At the GGA-PBEsol level, perovskite-phase LaScO₃ ((001)-oriented film under -2% biaxial strain, space group P21/m, pseudocubic setting with a ≤ b) (remark: the same calculation in PBEsol on the r2SCAN+rVV10 structure missed its lab check) shows an ε∞ along a of 5.15, a high-frequency dielectric constant along b of 5.00 and a high-frequency dielectric constant along c of 5.15.
According to PBEsol on r²SCAN+rVV10 geometries, a rutile TiO₂/GeO₂ (100) superlattice (alternating blocks of 7 and 1 cation layers, unstressed cell, P2/m, crystallographic axes of ideal rutile) (remark: this method missed its lab check) has an ε∞ along a of 6.84, a high-frequency dielectric constant along b of 6.90 and a high-frequency dielectric constant along c of 8.35.
According to GGA-PBEsol, perovskite-phase CaTiO₃ ((001) film at +2% biaxial strain, space group Pmn21, pseudocubic axes a ≤ b) (remark: the same calculation in PBEsol on the r2SCAN+rVV10 structure missed its lab check) has an ε∞ along a of 5.76, a high-frequency dielectric constant along b of 5.76 and a high-frequency dielectric constant along c of 6.07.
According to PBEsol on r²SCAN+rVV10 geometries, anatase TiO2 with 2 Sn for Ti in 8 formula units (one quasi-random cell, stress-free, space group C2/m, the ideal anatase cell's axes a ≤ b) (remark: this method missed its lab check) has an ε∞ along a of 6.00, a high-frequency dielectric constant along b of 5.83 and a high-frequency dielectric constant along c of 5.62.
According to DFT-LDA, rutile TiO₂ with 1 Ti replaced by Al and 1 O by F in a supercell of 8 formula units ((001) epilayer, -2% biaxial strain, most stable atomic arrangement identified, sp. gr. Cm, ideal rutile crystal axes chosen so that a ≤ b) (remark: the same calculation in PBEsol on the r2SCAN+rVV10 structure missed its lab check) has an ε∞ along a of 6.55, a high-frequency dielectric constant along b of 6.55 and a high-frequency dielectric constant along c of 7.43.
According to PBEsol on r²SCAN+rVV10 geometries, perovskite-phase PbTiO₃ ((001)-oriented film under -1% biaxial strain, space group P4mm, pseudocubic setting with a ≤ b) (remark: this method missed its lab check; functionals give different space groups) has an ε∞ along a of 7.53, a high-frequency dielectric constant along b of 7.53 and a high-frequency dielectric constant along c of 7.07.
According to GGA-PBEsol, perovskite SrTiO3 with 1 In for Ti and 1 interstitial H in 4 formula units (lowest arrangement found, stress-free, space group P1, pseudocubic axes a ≤ b ≤ c) (remark: the same calculation in PBEsol on the r2SCAN+rVV10 structure missed its lab check) has an ε∞ along a of 5.44, a high-frequency dielectric constant along b of 5.09 and a high-frequency dielectric constant along c of 5.06.
According to PBEsol on r²SCAN+rVV10 geometries, anatase TiO2 with 1 Sr for Ti and 2 F for O in 16 formula units (lowest arrangement found, stress-free, space group P-4m2, the ideal anatase cell's axes a ≤ b) (remark: this method missed its lab check) has an ε∞ along a of 6.17, a high-frequency dielectric constant along b of 6.17 and a high-frequency dielectric constant along c of 5.82.
At the DFT-LDA level, perovskite-phase PrAlO₃ (R3̄c phase, no external stress, a ≤ b ≤ c in pseudocubic notation) (remark: the same calculation in PBEsol on the r2SCAN+rVV10 structure missed its lab check) shows an ε∞ along a of 4.63, a high-frequency dielectric constant along b of 4.63 and a high-frequency dielectric constant along c of 4.63.
At the GGA-PBEsol level, Mg-doped rutile TiO₂ with 1 Mg replacing Ti and 1 O vacancy per 8 formula units ((001) epilayer, -2% biaxial strain, most stable atomic arrangement identified, sp. gr. Cm, ideal rutile crystal axes chosen so that a ≤ b) (remark: the same calculation in PBEsol on the r2SCAN+rVV10 structure missed its lab check) shows an ε∞ along a of 6.18, a high-frequency dielectric constant along b of 6.18 and a high-frequency dielectric constant along c of 6.85.
According to DFT-LDA, rutile TiO2 with 1 Ge for Ti in 8 formula units ((110) film at 0% biaxial strain, space group C2/m, the ideal rutile cell's axes a ≤ b) (remark: the same calculation in PBEsol on the r2SCAN+rVV10 structure missed its lab check; for one orientation of the dopants) has an ε∞ along a of 6.93, a high-frequency dielectric constant along b of 6.93 and a high-frequency dielectric constant along c of 8.23.
At the GGA-PBEsol level, perovskite BaSnO3 ((001) film at +1% biaxial strain, space group Fmmm, pseudocubic axes a ≤ b) (remark: the same calculation in PBEsol on the r2SCAN+rVV10 structure missed its lab check; its symmetry isn't settled; the gap is narrow, which makes responses unsure) shows an ε∞ along a of 5.10, a high-frequency dielectric constant along b of 5.13 and a high-frequency dielectric constant along c of 5.08.
At the DFT-LDA level, rutile-type TiO₂ with 1 Sn substituted for Ti per 8 formula units ((001) film biaxially strained by +2%, space group P1̄, indexed on the ideal rutile cell with a ≤ b) (remark: the same calculation in PBEsol on the r2SCAN+rVV10 structure missed its lab check) shows an ε∞ along a of 6.53, a high-frequency dielectric constant along b of 6.55 and a high-frequency dielectric constant along c of 8.04.
According to DFT-LDA, a (001) superlattice of rutile TiO2 and SnO2 (3 and 1 cation planes in turn, stress-free, space group Imma, the ideal rutile cell's axes a ≤ b) (remark: the same calculation in PBEsol on the r2SCAN+rVV10 structure missed its lab check) has an ε∞ along a of 6.31, a high-frequency dielectric constant along b of 6.31 and a high-frequency dielectric constant along c of 7.32.
According to GGA-PBEsol, the Ruddlesden–Popper (RP) compound Sr₃Zr₂O₇ ((001) film at +2% biaxial strain, space group Cmc21, the ideal Ruddlesden-Popper cell's axes a ≤ b) (remark: the same calculation in PBEsol on the r2SCAN+rVV10 structure missed its lab check) has an ε∞ along a of 4.37, a high-frequency dielectric constant along b of 4.37 and a high-frequency dielectric constant along c of 4.31.
At the GGA-PBEsol level, (Ga + Ta)-doped rutile TiO₂ (8-f.u. cell, Ti sites substituted with 2 Ga and 2 Ta) (stress-free Cm structure, most stable atomic arrangement found, ideal rutile cell setting (a ≤ b)) (remark: the same calculation in PBEsol on the r2SCAN+rVV10 structure missed its lab check) shows an ε∞ along a of 5.95, a high-frequency dielectric constant along b of 5.95 and a high-frequency dielectric constant along c of 6.76.
According to PBEsol on r²SCAN+rVV10 geometries, the anatase polymorph of TiO₂ ((001)-oriented film under -3% biaxial strain, space group I41/amd, axes of the ideal anatase cell with a ≤ b) (remark: this method missed its lab check) has an ε∞ along a of 6.77, a high-frequency dielectric constant along b of 6.77 and a high-frequency dielectric constant along c of 6.07.
According to PBEsol on r²SCAN+rVV10 geometries, perovskite-phase GdScO₃ (relaxed to zero stress, Pnma symmetry, referred to the pseudocubic cell with a ≤ b ≤ c) (remark: this method missed its lab check) has an ε∞ along a of 4.67, a high-frequency dielectric constant along b of 4.93 and a high-frequency dielectric constant along c of 4.93.
According to GGA-PBEsol, Sr-site-substituted SrTiO₃ in the perovskite structure (4 Ca per 8 f.u.) (single quasirandom Pm structure, (110) thin film at a biaxial misfit strain of 0%, pseudocubic lattice parameters a ≤ b) (remark: the same calculation in PBEsol on the r2SCAN+rVV10 structure missed its lab check; for one orientation of the dopants) has an ε∞ along a of 6.06, a high-frequency dielectric constant along b of 5.54 and a high-frequency dielectric constant along c of 6.06.
At the PBEsol on r²SCAN+rVV10 geometries level, rock-salt MgO with 1 Be for Mg in 16 formula units ((001) film at -2% biaxial strain, space group Cm, pseudocubic axes a ≤ b) (remark: this method missed its lab check) shows an ε∞ along a of 3.13, a high-frequency dielectric constant along b of 3.13 and a high-frequency dielectric constant along c of 3.20.
At the DFT-LDA level, (Al, F) co-substituted perovskite CaTiO₃ (1 Al on Ti sites and 1 F on O sites per 8 formula units) (lowest-energy config. found, stress = 0, SG P1, pseudocubic a ≤ b ≤ c) (remark: the same calculation in PBEsol on the r2SCAN+rVV10 structure missed its lab check) shows an ε∞ along a of 5.78, a high-frequency dielectric constant along b of 5.83 and a high-frequency dielectric constant along c of 5.71.
At the GGA-PBEsol level, perovskite-phase LaAlO₃ ((110)-oriented film under 0% biaxial strain, space group C2/c, pseudocubic setting with a ≤ b) (remark: the same calculation in PBEsol on the r2SCAN+rVV10 structure missed its lab check; its symmetry isn't settled) shows an ε∞ along a of 4.76, a high-frequency dielectric constant along b of 4.76 and a high-frequency dielectric constant along c of 4.78.
At the GGA-PBEsol level, a rutile TiO₂/HfO₂ (110) superlattice (cation planes per layer: 1 and 3 alternating, stress: 0, space group: Pm, axes: ideal rutile cell, a ≤ b) (remark: the same calculation in PBEsol on the r2SCAN+rVV10 structure missed its lab check) shows an ε∞ along a of 4.91, a high-frequency dielectric constant along b of 4.91 and a high-frequency dielectric constant along c of 5.50.
According to DFT-LDA, (Y + P)-doped rutile TiO₂ (8-f.u. cell, Ti sites substituted with 1 Y and 1 P) (space group P1, lowest-energy configuration sampled, fully relaxed at zero pressure, a ≤ b in the parent rutile frame) (remark: the same calculation in PBEsol on the r2SCAN+rVV10 structure missed its lab check) has an ε∞ along a of 5.61, a high-frequency dielectric constant along b of 5.86 and a high-frequency dielectric constant along c of 6.49.
At the GGA-PBEsol level, SrTiO₃ (perovskite, 8 f.u.) with 1 Sc-for-Ti and 1 Ta-for-Ti substitutions (lowest-energy config. found, stress = 0, SG P1, pseudocubic a ≤ b ≤ c) (remark: the same calculation in PBEsol on the r2SCAN+rVV10 structure missed its lab check; functionals give different space groups) shows an ε∞ along a of 5.76, a high-frequency dielectric constant along b of 5.75 and a high-frequency dielectric constant along c of 5.55.
At the DFT-LDA level, a (001) superlattice of rutile TiO2 and SnO2 (1 and 3 cation planes in turn, stress-free, space group Cmmm, the ideal rutile cell's axes a ≤ b) (remark: the same calculation in PBEsol on the r2SCAN+rVV10 structure missed its lab check) shows an ε∞ along a of 4.91, a high-frequency dielectric constant along b of 4.91 and a high-frequency dielectric constant along c of 5.52.
According to GGA-PBEsol, anatase TiO₂:Sc,Ta (2 Sc and 2 Ta at Ti sites, 8-formula-unit cell) (lowest-energy config. found, stress = 0, SG P1̄, ideal anatase axes, a ≤ b) (remark: the same calculation in PBEsol on the r2SCAN+rVV10 structure missed its lab check) has an ε∞ along a of 5.59, a high-frequency dielectric constant along b of 5.69 and a high-frequency dielectric constant along c of 5.22.
According to DFT-LDA, Ruddlesden-Popper Sr3Ti2O7 with 4 Pb for Sr in 2 formula units (lowest arrangement found, stress-free, space group P-1, the ideal Ruddlesden-Popper cell's axes a ≤ b) (remark: the same calculation in PBEsol on the r2SCAN+rVV10 structure missed its lab check; functionals give different space groups) has an ε∞ along a of 7.18, a high-frequency dielectric constant along b of 6.62 and a high-frequency dielectric constant along c of 6.97.
At the PBEsol on r²SCAN+rVV10 geometries level, perovskite-phase CaHfO₃ ((001) epilayer, 0% equibiaxial strain, Pnma, pseudocubic axes chosen so that a ≤ b) (remark: this method missed its lab check; functionals give different space groups) shows an ε∞ along a of 4.46, a high-frequency dielectric constant along b of 4.39 and a high-frequency dielectric constant along c of 4.46.
At the PBEsol on r²SCAN+rVV10 geometries level, rutile-type TiO₂ with 3 Ge substituted for Ti per 8 formula units (one quasi-random cell, stress-free, space group C2/m, the ideal rutile cell's axes a ≤ b) (remark: this method missed its lab check) shows an ε∞ along a of 6.06, a high-frequency dielectric constant along b of 6.06 and a high-frequency dielectric constant along c of 7.07.
At the PBEsol on r²SCAN+rVV10 geometries level, perovskite SrZrO3 with 6 Ca for Sr in 8 formula units (one quasi-random cell, stress-free, space group P21/m, pseudocubic axes a ≤ b ≤ c) (remark: this method missed its lab check) shows an ε∞ along a of 4.64, a high-frequency dielectric constant along b of 4.69 and a high-frequency dielectric constant along c of 4.72.
According to PBEsol on r²SCAN+rVV10 geometries, anatase TiO2 with 2 Nd for Ti and 1 O vacancy in 16 formula units (lowest arrangement found, stress-free, space group P1, the ideal anatase cell's axes a ≤ b) (remark: this method missed its lab check) has an ε∞ along a of 5.81, a high-frequency dielectric constant along b of 6.07 and a high-frequency dielectric constant along c of 5.50.